{"compound": "hexagonal CoNi2Pd", "space_group": "P-6m2, no. 187", "system": "(11-20) face, slab thickness = 5.1 Å", "method": "vdW-DF-C09", "remark": "doubtful: it includes the strain energy of another functional's geometry", "γ_surf [J/m²]": 2.8}
{"compound": "RbKCl2", "space_group": "Fm-3m", "system": "(110) surface, 10.8 Å film", "method": "r²SCAN", "γ_surf [J/m²]": 0.2}
{"compound": "MgSc3Pd2", "space_group": "P4/mmm", "system": "(110) surface, 11.9 Å film", "method": "SCAN+rVV10", "remark": "doubtful: it includes the strain energy of another functional's geometry", "γ_surf [J/m²]": 1.4}
{"compound": "BaPtAl2", "space_group": "R3m", "system": "(11-20) surface, 10.9 Å film", "method": "rMS-RPBEl", "remark": "doubtful: it includes the strain energy of another functional's geometry", "γ_surf [J/m²]": 0.8}
{"compound": "monoclinic AgF4Pd", "space_group": "C2/m, no. 12", "system": "(100) face, slab thickness = 14.3 Å", "method": "r²SCAN", "remark": "doubtful: it includes the strain energy of another functional's geometry", "γ_surf [J/m²]": 0.2}
{"compound": "tetragonal CuGeSiTi", "space_group": "P4/nmm, no. 129", "system": "(100) face, slab thickness = 3.6 Å", "method": "r2SCAN+rVV10", "γ_surf [J/m²]": 1.7}
{"compound": "orthorhombic As2Ga2InSb", "space_group": "Imm2, no. 44", "system": "(100) face, slab thickness = 6.3 Å", "method": "DFT-LDA", "remark": "doubtful: it includes the strain energy of another functional's geometry", "γ_surf [J/m²]": 0.7}
{"compound": "orthorhombic zinc metatitanate", "space_group": "Cmc21, no. 36", "system": "(010) face, slab thickness = 20.5 Å", "method": "GGA-PBEsol", "γ_surf [J/m²]": 0.5}
{"compound": "tetragonal GeTe4Y5", "space_group": "I4/m, no. 87", "system": "(001) face, slab thickness = 9.0 Å", "method": "r²SCAN", "γ_surf [J/m²]": 0.5}
{"compound": "tetragonal AgBiSn", "space_group": "I4mm, no. 107", "system": "(100) face, slab thickness = 5.0 Å", "method": "GGA-PBEsol", "γ_surf [J/m²]": 0.6}
{"compound": "monoclinic AgO8P3", "space_group": "C2/m, no. 12", "system": "(110) face, slab thickness = 4.1 Å", "method": "HSE", "γ_surf [J/m²]": 0.3}
{"compound": "rhombohedral AsHgP", "space_group": "R3m, no. 160", "system": "(11-20) face, slab thickness = 5.2 Å", "method": "HISS+SOC", "remark": "doubtful: it includes the strain energy of another functional's geometry", "γ_surf [J/m²]": 0.3}
{"compound": "tetragonal MnRuScSi2", "space_group": "I-4m2, no. 119", "system": "(100) face, slab thickness = 3.9 Å", "method": "HSE", "remark": "doubtful: it includes the strain energy of another functional's geometry", "γ_surf [J/m²]": 1.8}
{"compound": "monoclinic MgO4Ru", "space_group": "P21/c, no. 14", "system": "(001) face, slab thickness = 7.5 Å", "method": "SevenNet-l3i5 (machine-learned potential)", "γ_surf [J/m²]": 0.8}
{"compound": "trigonal Cu2Rh", "space_group": "P-3m1, no. 164", "system": "(0001) face, slab thickness = 12.5 Å", "method": "OFR2", "remark": "doubtful: it includes the strain energy of another functional's geometry", "γ_surf [J/m²]": 1.8}
{"compound": "Au3Ag2In", "space_group": "P-6m2", "system": "(11-20) surface, 7.4 Å film", "method": "r²SCAN", "γ_surf [J/m²]": 0.8}
{"compound": "Zn2Ga2Al3", "space_group": "C2/m", "system": "(100) surface, 5.7 Å film", "method": "r2SCAN+SOC", "γ_surf [J/m²]": 0.7}
{"compound": "orthorhombic AgAuK2O4", "space_group": "Amm2, no. 38", "system": "(010) face, slab thickness = 10.7 Å", "method": "MACE-MPA-0 (machine-learned potential)", "γ_surf [J/m²]": 0.2}
{"compound": "tetragonal Al2CuNi3", "space_group": "P4/mmm, no. 123", "system": "(110) face, slab thickness = 8.2 Å", "method": "vdW-DF-cx", "remark": "doubtful: it includes the strain energy of another functional's geometry", "γ_surf [J/m²]": 2.0}
{"compound": "imiterite Ag2HgS2", "system": "(010) face, slab thickness = 15.7 Å", "method": "PET-MAD-S 1.6+D3(BJ) (machine-learned potential)", "γ_surf [J/m²]": 0.6}
{"compound": "tetragonal AlBi2In", "space_group": "I-42d, no. 122", "system": "(110) face, slab thickness = 4.6 Å", "method": "GGA-PBEsol", "γ_surf [J/m²]": 0.3}
{"compound": "rhombohedral CHf2Sb", "space_group": "R-3m, no. 166", "system": "(11-20) face, slab thickness = 6.8 Å", "method": "HSE", "remark": "doubtful: it includes the strain energy of another functional's geometry", "γ_surf [J/m²]": 1.8}
{"compound": "trigonal OPb2Ti6", "space_group": "P-3m1, no. 164", "system": "(10-10) face, slab thickness = 5.1 Å", "method": "HSE", "remark": "doubtful: it includes the strain energy of another functional's geometry", "γ_surf [J/m²]": 1.4}
{"compound": "tetragonal Nb5W2", "space_group": "I4/mmm, no. 139", "system": "(100) face, slab thickness = 6.4 Å", "method": "PET-OMat-S (machine-learned potential)", "γ_surf [J/m²]": 2.7}